First-principles data

Crystal	Space group	System	Method	Density of states within about 0.2 eV of the Fermi level [states/eV per atom]
hcp Ag (0001) surface	#194	12.1 Å thick	WC	0.298